Zn2SeS [P-4m2], holes; r2SCAN + spin-orbit coupling; absolute Seebeck coefficient S(T = 600 K) at doping level N = 1e+18 cm⁻³: 627 μV/K; absolute Seebeck coefficient S(T = 600 K) at doping level N = 1e+19 cm⁻³: 430 μV/K; absolute Seebeck coefficient S(T = 600 K) at doping level N = 1e+20 cm⁻³: 246 μV/K; absolute Seebeck coefficient S(T = 600 K) at doping level N = 1e+21 cm⁻³: 108 μV/K
La(CN2)F [Cmcm], holes; r2SCAN + spin-orbit coupling; absolute Seebeck coefficient S(T = 600 K) at doping level N = 1e+18 cm⁻³: 588 μV/K; absolute Seebeck coefficient S(T = 600 K) at doping level N = 1e+19 cm⁻³: 391 μV/K; absolute Seebeck coefficient S(T = 600 K) at doping level N = 1e+20 cm⁻³: 202 μV/K; absolute Seebeck coefficient S(T = 600 K) at doping level N = 1e+21 cm⁻³: 68 μV/K
LuScO3 [P6_3/mmc], p-type carriers; r2SCAN + spin-orbit coupling; absolute Seebeck coefficient S(T = 600 K) at doping level N = 1e+18 cm⁻³: 742 μV/K; absolute Seebeck coefficient S(T = 600 K) at doping level N = 1e+19 cm⁻³: 545 μV/K; absolute Seebeck coefficient S(T = 600 K) at doping level N = 1e+20 cm⁻³: 352 μV/K; absolute Seebeck coefficient S(T = 600 K) at doping level N = 1e+21 cm⁻³: 185 μV/K
SmN [Fm-3m], electron carriers; r2SCAN + spin-orbit coupling (remark: The undoped crystal's own electrons and holes change the coefficient by 10 μV/K or more up to 10¹⁸ per cm³ at 300 K, up to 10¹⁹ at 600 K and up to 10²⁰ at 900 K, and the second set's often at heavier doping and lower temperature too. Those values hang on the gap, and on giving electrons and holes the same relaxation time. r2SCAN usually makes a gap too narrow. In the DFT code and without spin-orbit coupling, HSE06 gives these bands a gap of 0.65 eV); absolute Seebeck coefficient S(T = 600 K) at doping level N = 1e+18 cm⁻³: -111 μV/K; absolute Seebeck coefficient S(T = 600 K) at doping level N = 1e+19 cm⁻³: -170 μV/K; absolute Seebeck coefficient S(T = 600 K) at doping level N = 1e+20 cm⁻³: -118 μV/K
Ba2Ca2P2Se [I4/mmm], p-type carriers; r2SCAN + spin-orbit coupling (remark: The undoped crystal's own electrons and holes change the coefficient by 10 μV/K or more up to 10¹⁸ per cm³ at 600 K and up to 10¹⁹ at 900 K, and the second set's often at heavier doping and lower temperature too. Those values, of which some even have their sign reversed, hang on the gap, and on giving electrons and holes the same relaxation time. r2SCAN usually makes a gap too narrow. HSE06 gives these bands a gap of 1.00 eV); absolute Seebeck coefficient S(T = 600 K) at doping level N = 1e+18 cm⁻³: 587 μV/K; absolute Seebeck coefficient S(T = 600 K) at doping level N = 1e+19 cm⁻³: 419 μV/K; absolute Seebeck coefficient S(T = 600 K) at doping level N = 1e+20 cm⁻³: 224 μV/K; absolute Seebeck coefficient S(T = 600 K) at doping level N = 1e+21 cm⁻³: 75 μV/K
ScCl3 [R-3], p-type carriers; HSE06 + spin-orbit coupling; absolute Seebeck coefficient S(T = 600 K) at doping level N = 1e+18 cm⁻³: 710 μV/K; absolute Seebeck coefficient S(T = 600 K) at doping level N = 1e+19 cm⁻³: 512 μV/K; absolute Seebeck coefficient S(T = 600 K) at doping level N = 1e+20 cm⁻³: 316 μV/K; absolute Seebeck coefficient S(T = 600 K) at doping level N = 1e+21 cm⁻³: 143 μV/K
SrLa4Al4TiO15 [Cmmm], electrons; r2SCAN + spin-orbit coupling; absolute Seebeck coefficient S(T = 600 K) at doping level N = 1e+18 cm⁻³: -742 μV/K; absolute Seebeck coefficient S(T = 600 K) at doping level N = 1e+19 cm⁻³: -544 μV/K; absolute Seebeck coefficient S(T = 600 K) at doping level N = 1e+20 cm⁻³: -346 μV/K; absolute Seebeck coefficient S(T = 600 K) at doping level N = 1e+21 cm⁻³: -149 μV/K
Ca2GeS3 [Immm], p-type carriers; r2SCAN + spin-orbit coupling; absolute Seebeck coefficient S(T = 600 K) at doping level N = 1e+18 cm⁻³: 694 μV/K; absolute Seebeck coefficient S(T = 600 K) at doping level N = 1e+19 cm⁻³: 496 μV/K; absolute Seebeck coefficient S(T = 600 K) at doping level N = 1e+20 cm⁻³: 298 μV/K; absolute Seebeck coefficient S(T = 600 K) at doping level N = 1e+21 cm⁻³: 104 μV/K